Calculations on the (100) surface of TaCrSi [Pnma] with r2SCAN yield a surface energy γ of 2.97 J m⁻².

Calculations on triclinic GaZn₂Se₃Br [P1] with r2SCAN+rVV10 yield a theoretical band gap of 2.20 eV.

With r2SCAN, we obtain for orthorhombic Ga₄NiScH [Cmcm] (spin polarisation off) a ΔEf of -0.32 eV/atom.

Calculations on NbN on 1.4 nm HfO2 and 0.8 nm SiO2, cap plane with 1 Al, oxygen plane with 3 N, contact plane with 4 W, second plane with 4 C with PBE yield a work of separation per unit area of 7.21 J m⁻².

With r2SCAN+U, we obtain for Sr8Mn8O21 [P2/m] a maximum local moment m_max of 3.17 μB, a saturation magnetization of 0.00 T and a lowest energy among non-FM spin configurations, referenced to FM of -31 meV per magnetic atom.

With r2SCAN+rVV10, we obtain for Cs3TlCl4 [Im-3m] a ΔEf of -2.04 eV/atom.

With VASP (PBEsol with hybrid band edges), we obtain for WSe₂ grown at 1025 °C (anion share 1) with Nb at a doping level of 10^20.6 cm⁻³ a log10 p (cm^-3) of 20.60, a base-10 logarithm of the equilibrium solubility in cm⁻³ of 20.42 and a supersaturation Δμ of 0.105 eV.

Calculations on orthorhombic Ta₃BSe [Cmcm] with r2SCAN+rVV10 yield a crystal density of 13.24 g/cm^3, a ΔE vs. competing phases of 50 meV atom⁻¹, an E_coh of 7.44 eV/atom and a DOS at EF of 0.39 per eV per atom.

With band alignment in G0W0 (on r2SCAN's bands), we obtain for trigonal La₂PbI₂(0001) surface [P3̄m1] an ionisation energy of the most stable surface (G₀W₀) of 4.77 eV and a depth of the G0W0 quasiparticle conduction band edge below the vacuum level of 4.41 eV.

With our DFT code (PBEsol), we obtain for Ge: germanium with 3 O added, structure 2ed57c an energy relative to the starting structure of 0.00 eV.

With r2SCAN+rVV10, we obtain for CdAl2SiSe6 [C2] a magnetization M of 0.00 μB/atom.

With r2SCAN+rVV10, against HSE06's band edges, we obtain for P on S's site in Tl3AsS4 [Pnma] an acceptor CTL w.r.t. VBM of 1.08 eV and a min(ET − EV, EC − ET) for the deepest defect level of 1.08 eV.

Calculations on chalcopyrite AlCuS₂ with DD-RSH-CAM with spin-orbit coupling yield a theoretical excess of the smallest direct bandgap over the fundamental bandgap at the DD-RSH-CAM level of 0.00 eV.

With r2SCAN, we obtain for hexagonal Ta₃ErS₆ [P6₃22] a ΔEf of -1.58 eV/atom.

With VASP (PBEsol), we obtain for 600 °C-annealed CdTe with a ZnTe content of 10% and sodium doping of 10^18.9 cm⁻³ (growth conditions: 1000 °C, anion share 0.5, 10^0 bar hydrogen) a log10 p (cm^-3) of 18.26, an acceptor ionisation energy of 0.0493 eV, a decimal logarithm of the compensation charge density in cm⁻³ of 18.44, a base-10 logarithm of the equilibrium solubility in cm⁻³ of 20.57 and a supersaturation Δμ of -0.328 eV.

With r2SCAN, we obtain for rhombohedral Rh₃Ca [R3̄m] a crystal density of 8.41 g/cm^3, an E_coh of 4.89 eV/atom and a DOS at EF of 1.08 per eV per atom.

Calculations on the (110) surface of Ca2PdAu [Fm-3m] with r2SCAN yield an electron work function of 2.76 eV.

With PBE-D3, we obtain for the PH₃···Zn adsorption complex with Zn embedded in MgO(001) an adsorbate–site distance of 2.75 Å and a shift of the vacuum level of -0.38 eV.

With r2SCAN, we obtain for cubic AuCu₄U [F4̄3m] a magnetization M of 0.00 μB/atom.

Calculations on WS2 with 20% MoS2, doped with 10^16.8 cm⁻³ Ta, grown at 800 °C with anion share 0.6 and 10^−4 bar of hydrogen, annealed at 675 °C with VASP (PBEsol with hybrid band edges) (remark: hydrogen from H2 or its compound with the anion, whichever gives it the lower chemical potential) yield a log10 p (cm^-3) of 16.09 and a supersaturation Δμ of -1.45 eV.

Calculations on monoclinic Cd₃HgLi₈Cl₁₆ [C2/m] with r2SCAN+rVV10 yield a ΔEf of -1.72 eV/atom.

Calculations on orthorhombic PaLiO₃(001) surface [Immm] with r2SCAN+rVV10 (remark: perhaps lowered by a distortion) yield a surface energy γ of 0.77 J m⁻².

With VASP (PBEsol with hybrid band edges), we obtain for CuScO2, doped with 10^17.5 cm⁻³ Mg, grown at 450 °C with anion share 0.4 and copper share 1 and 10^0 bar of hydrogen, annealed at 450 °C (remark: hydrogen from H2 or its compound with the anion, whichever gives it the lower chemical potential) a log10 p (cm^-3) of 16.94, a decimal logarithm of the compensation charge density in cm⁻³ of 16.32 and a supersaturation Δμ of -0.335 eV.

With r2SCAN, we obtain for Cs2Ag2SnS4 [Pccm] a theoretical band gap of 1.62 eV. Experimentally, Cs2Ag2SnS4 (orthorhombic) has a band gap of 2.72 eV.